First-principles data

Compound & Symmetry & System & Theory & Remark & Result & measured \\
\hline
K4ZnAsP & R3m & - & DFT (r2SCAN) & - & unit-cell edge length a 5.685 angstrom; unit-cell parameter c 26.48 angstrom & - \\
rutile tin dioxide & P4$_2$/mnm & - & r2SCAN+D3(BJ)-ATM & - & calculated maximum gap around the Fermi energy 1.825 eV; calculated energy of the lowest unoccupied state relative to the highest occupied state 1.825 eV & band gap 3.6 eV (tetragonal) \\
HgPH$_3$ & P2$_1$/m & free-standing 2D crystal, 1 layer & HISS+SOC & - & calculated E$_g$ 3.00 eV & - \\
ScAlN$_2$ & P2/m & zinc replacing aluminum (Zn$_{\mathrm{Al}}$) (site 1 of 3), 1 in 8 & DFT (r2SCAN) & - & unit-cell edge length a 5.274 angstrom; b 3.050 angstrom; unit-cell parameter c 10.11 angstrom; mean dopant–neighbour distance over the 6 closest atoms 2.227 angstrom; relative variation of the volume per atom 1.114 % & - \\
(11$\bar{2}$0) AgMnSe$_2$ surface & R3m & 3.7 Å film & DFT (LDA) & not the ground state & E$_{vac}$ − E$_F$ 4.98 eV & - \\
MgRhIn2 & Cmcm & (001) surface, 16.8 Å film & DFT (r2SCAN) & - & average DOS within approximately ±0.2 eV of the Fermi level 0.475 states/eV per atom & - \\
(11$\bar{2}$0) Mg$_4$IrRhGe$_2$ surface & P$\bar{6}$m2 & 8.5 Å film & hybrid DFT (HSE06) & - & E$_{vac}$ − E$_F$ 4.17 eV & - \\
SrRhGa$_3$ & I4mm & - & r2SCAN+SOC & - & average DOS within approximately ±0.2 eV of the Fermi level 0.496 states/eV per atom & - \\
Nb$_3$W$_4$Mo$_4$ & - & (100)-oriented film, about 14 Å thick (on the ordered crystal's own axes), with Co for the outermost W & HISS & - & average DOS within approximately ±0.2 eV of the Fermi level 0.459 states/eV per atom; spin polarisation in the vicinity of the Fermi level -5.27 %; maximum local spin moment 1.933 μ_B & - \\
Sr$_4$Ti$_4$O$_{11}$ & Pmm2 & neutral missing oxygen atom (v$_{\mathrm{O}}$) (site 5 of 5), 38-atom cell, from the pure elements & optB88-vdW & doubtful: it includes the strain energy of another functional's geometry & formation enthalpy 6.37 eV & - \\
CTa$_2$ & - & (11$\bar{2}$0)-oriented film, about 8 Å thick & DFT (LDA) & - & E$_{vac}$ − E$_F$ 3.91 eV & - \\
TaNiSi & R$\bar{3}$m & germanium replacing silicon (Ge$_{\mathrm{Si}}$), 1 in 8 & DFT-PBEsol & - & substitution energy 0.47 eV & - \\
(0 0 1) ZrNiSi$_2$ surface & Cmcm & 13.4 Å film & hybrid DFT (HSE06) & - & calculated E$_g$ 0.00 eV & - \\
(1 1 0) Zr$_2$NbAg surface & P4/mmm & 4.8 Å film & DFT (r2SCAN) & - & E$_{vac}$ − E$_F$ 3.87 eV & - \\
Ca$_6$GaAl & I4/mmm & - & DFT-PBEsol & - & elastic constant C$_{33}$ 35.59 GPa; elastic constant C$_{44}$ 22.16 GPa; ν (Hill average) 0.214; longitudinal acoustic velocity (polycrystalline average) 4.769 km/s; v$_t$ (polycrystal) 2.877 km/s; elastic Debye temperature θ$_D$ 297.7 K & - \\
Ta$_2$Cr$_3$Mn & Cmmm & - & DFT (r2SCAN) & doubtful: a missing or small moment may come from starting with too little spin, or none & E$_{form}$ 0.26 eV per atom & - \\
Cs$_5$AuAs$_2$ & R$\bar{3}$m & - & HSE12 & - & calculated maximum gap around the Fermi energy 1.521 eV; calculated energy of the lowest unoccupied state relative to the highest occupied state 1.521 eV & - \\
(1 1 0) Ta$_5$Rh$_4$Pt surface & P4/mmm & 4.0 Å film & hybrid DFT (HSE06) & - & E$_{vac}$ − E$_F$ 4.08 eV & - \\
AgInSn2 & P4/mmm & (110) surface, 11.7 Å film & DFT (r2SCAN) & - & average nearest-neighbor distance 3.005 angstrom; vertical distance between the film's topmost and bottommost nuclei 9.605 angstrom; shortest interatomic distance 2.864 angstrom & - \\
YPt$_2$Cu & P4/mmm & neutral copper on the yttrium site (Cu$_{\mathrm{Y}}$), 32-atom cell & r2SCAN+D3(BJ) & - & average DOS within approximately ±0.4 eV of the Fermi level 0.207 states/eV per atom & - \\
Pb$_2$PdCl$_6$ & P2$_1$/c & - & CHGNet 0.3.0 (machine-learned potential) & - & volume per atom 27.6 Å^3/atom & - \\
KNaMg$_2$Bi$_2$ & P4mm & neutral missing magnesium atom (v$_{\mathrm{Mg}}$), 24-atom cell, from the pure elements & DFT-PBEsol & - & formation enthalpy 1.98 eV & - \\
La3CuN3 & P4/mmm & neutral N vacancy (next to 1 Cu), 28-atom cell, from the pure elements & PET-OMat-S (machine-learned potential) & - & formation enthalpy 2.84 eV & - \\
(1 0 0) CaIrP surface & I4$_1$md & 8.3 Å film & DFT-PBEsol & - & E$_{vac}$ − E$_F$ 3.34 eV & - \\